formula & space group & system & method & remark & result & experiment \\
\hline
Ta2MoMn & Fm-3m & - & hybrid DFT (HSE06) & - & E_form 0.21 eV atom⁻¹ & - \\
CaAgTe2 & P4/mmm & - & SevenNet-l3i5 (machine-learned potential) & without LO-TO splitting & highest-frequency Γ mode without LO–TO splitting 187 cm^-1 & - \\
MgMnTeO6 & P312 & under an applied pressure of 2 GPa & mTASK & not the ground state & calculated bandgap energy 2.47 eV & - \\
MnCo2Mg3 & P4/mmm & with the lattice vectors of MnCo2Tl3 & DFT (r2SCAN) & - & total magnetic moment per atom 1.23 μB per atom & - \\
Pb4GeSe3Te2 & R-3m & on the lattice of Pb4SnSe3Te2 & hybrid DFT (HSE06) & - & calculated minimum direct band gap 0.797 eV & - \\
CsCl-type AgCd & - & - & WC & - & calculated bandgap energy 0.00 eV & band gap = 0 eV (metallic, no gap) \\
TaPd5Zn4 & P4/mmm & - & r2SCAN+rVV10 & - & cell volume per atom 14.2 Å3/atom & - \\
NbGeSi2O8 & Pm & - & DFT (r2SCAN) & - & average Nb-site bond length (6 nearest neighbors) 2.030 Å & - \\